- Ru2Al3 in No. 139: PBEsol on rescaled r2SCAN geometries bulk DOS at the Fermi level 0.255 states/(eV atom)